Calculated properties

(101) surface of α-cristobalite SiO2 with 4.9 Q³ silanols/nm², band of the bend of CH bonded to two C and Ir (mixed with the Si-O stretch of OH bonded to Si; the 3rd highest in wavenumber of 5 such; one mode per cell) at the reacting site after the step O-H* + Ir(MeCp)(chd) → O-Ir(chd)* + MeCpH (chd = 1,3-cyclohexadiene), in-plane cell area of 1.6 nm² | GGA-PBEsol (remark: such values missed their lab check in r2SCAN+rVV10; the product may have lower forms) | harmonic wavenumber: 943 1/cm
layered hexagonal Zn0.67Mg0.33O with Y donors on 12.5% of the cation sublattice and compensating metal-site vacancies on 6.25% of it, flat layers imposed, 0 GPa, Zn23Mg16Y6O48 quasirandom supercell, single configuration | DFT-LDA (remark: not checked against measurements) | energy above the wurtzite phase: 15.9 meV per formula unit
rutile tin dioxide (P4_2/mnm), Sc substituting for Sn (ScSn), Q = +1, S = 1, pseudo-C2v symmetry | r²SCAN on HSE06 geometries | total oxygen spin population: 2.06 electrons | total scandium spin population: -0.02 electrons | total tin spin population: -0.04 electrons
interstitial H near the interface of amorphous ZrO2 on amorphous Al2O3, 1.4 Å into the amorphous Al2O3 from interface 2, bonded to 1 O at charge +1, bonded to 1 Zr at charge -1 | HSE (remark: one site in one model; includes a wider rearrangement of the stack; the H stays a proton, with its electrons on the stack's own atoms; its depth differs with its charge; this method missed its lab check) | spacing of the (q/q−1) and (q+1/q) charge transition levels, U_eff = ε(q/q−1) − ε(q+1/q), at q = 0: -1.46 eV
amorphous In-Ga-Zn oxide (In:Ga:Zn = 1:4:1), O atom (bonded to 1 In, 1 Ga and 1 Zn; 3.58 Å from the defect) at interstitial H (charge -1; as a hydroxyl; nearest metals Ga at 2.5 Å, Zn at 2.5 Å, Ga at 2.5 Å, Ga at 2.5 Å and Ga at 2.7 Å) | r²SCAN (remark: not checked against measurements; a learned potential made the glass; metals trap two of the electrons, and in HSE06 such forms are almost never as stable as charge +1; includes a lasting rearrangement of the glass; without the cell's charged background, about 0.2 eV higher per unit of positive charge; with the core hole its sign may differ) | initial-state chemical shift of the O 1s binding energy from its mean in the defect-free film: -0.31 eV | initial-state contribution to the O 1s binding energy shift, referenced to the same atom with no defect present: -0.23 eV
titanium aluminide (P4/mmm), L1₀, uniaxial tension along [101], other stresses relaxed | r²SCAN (remark: run without spin, though a magnetic state lies lower at the highest stress) | d(Ti–Al) of the most stretched bond at tensile strain ε = 12.5%: 3.197 Å | d(Ti–Al) of the most stretched bond at tensile strain ε = 13.8%: 3.233 Å | d(Ti–Al) of the most stretched bond at tensile strain ε = 15%: 3.268 Å | d(Ti–Al) of the most stretched bond at tensile strain ε = 17.5%: 3.339 Å
cobalt (P6_3/mmc), (01-12) cleavage, fracture between adjacent planes of atoms initially 0.97 Å apart | GGA-PBEsol | unrelaxed E_sep (opening δ = 1.4 Å): 4.183 J/m² | unrelaxed E_sep (opening δ = 1.9 Å): 5.100 J/m² | unrelaxed E_sep (opening δ = 2.6 Å): 5.763 J/m² | unrelaxed E_sep (opening δ = 3.6 Å): 6.082 J/m² | unrelaxed W_sep at large separation: 6.156 J/m²
O_i at the 180° (100) domain wall of polar Pca2₁ HfO2, DW with inverted tetragonal pattern and registered polar layers, defect charge -2, at (0, 0, 0.5) in non-polar parent-cell coordinates, wall area per defect 51 Å² | LDA on r²SCAN+rVV10 geometries (remark: not checked against measurements; the interstitial leaves its cage as the wall passes; the defect changes its form as the wall passes; a layer can be half reversed, so the wall's places are only nominal; the extra O can hold its layer partly reversed; the wall slides freely from some places; uncorrected for its images' field, which can attract the wall) | E_bind (defect–wall, positive when attractive): 0.388 eV
(2×1)-reconstructed Ge(100) with SH/H-capped dimers (one of each per dimer), every SH on the same side of the row, etch step (*Ge)2(*GeH)Ge(SH) + H2O(g) + H2O(g) → (*Ge)2Ge(OH)(SH) + *GeH2 + H2O(g) (H2O breaking the Ge-Ge dimer bond, with a second H2O as the proton's relay), the site Ge atom begins bonded to S at 2.26 Å and to Ge at 2.45, 2.46, 2.50 Å, 1.28 nm² lateral cell | transition-state theory on HSE06-D3(BJ)//r²SCAN+rVV10 (remark: r2SCAN+rVV10 missed its lab check on barriers; this method's largest rise lies between other states) | log10 k_ads→TS (s⁻¹) at 25 °C, adsorbed state as reactant: -11.9 | log10 k_ads→TS (s⁻¹) at 250 °C, adsorbed state as reactant: -1.8 | log10 k_ads→TS (s⁻¹) at 600 °C, adsorbed state as reactant: 3.6
NH2 on AlN(0001) with 0.75 F per top Al atom, molecular adsorption, coverage 1.00 nm⁻² | r²SCAN+rVV10 (remark: the slab has an unscreened polarization field; a bond of the surface opens) | distortion energy of the surface on adsorption: 0.70 eV | adsorbate distortion energy: 0.09 eV | ΔE_int of the deformed adsorbate and slab: -3.15 eV | nonlocal correlation contribution to the adsorption energy (dispersion): -0.10 eV | ZPE change on adsorption: 0.15 eV | largest harmonic wavenumber of the adsorbed species: 3498 1/cm
3C-SiC (F-43m), Cu on Si's site, 3C polytype, charge +1, spin 1, about C3v symmetry, nucleus: Si with 4 C at 1.87 to 1.90 Å, 3.13 Å from the atom with the most spin, mean of 3 alike | r²SCAN on HSE06 geometries | local spin population from Voronoi analysis: 0.005 electrons
non-crystalline Al2O3 with F, in reconstructed form, one impact of a neutral 50 eV Ar atom, perpendicular incidence, target point 0.1 Å from the highest Al, line 0.84 Å from F lying 1.3 Å above the top and 0.10 Å from Al lying at the top, substrate at 0 K | r²SCAN molecular dynamics (remark: not checked against measurements; one trajectory, not a mean; a learned potential made the glass) | number of lost slab bonds between the atoms that remain, after relaxing: 6 | newly formed bond count in the slab among the atoms that remain, after relaxation: 8